crystal & case & method & remark & greatest depth of the Ar (below the host's highest atom, negative above it) [Å] & closest approach of the projectile to any F atom [Å] & closest approach of the projectile to any H atom [Å] & closest approach of the projectile to any Si atom [Å] & greatest recoil energy of any of the slab's Si atoms [eV] & greatest recoil energy of any of the slab's F atoms [eV] \\
\hline
Si(111) surface terminated by one H per top-layer Si, after replacement of 5.2 per nm² of the H by F & one impact of a neutral 25 eV Ar atom, θ = 0°, impact point 0.1 Å from the uppermost Si atom, impact parameter 0.10 Å to an H at +1.5 Å and 0.10 Å to an Si at 0 Å relative to the top, Ts = 0 K & r2SCAN molecular dynamics & one trajectory, not a mean & 0.00 & 2.85 & 1.26 & 1.94 & 6.86 & 0.27 \\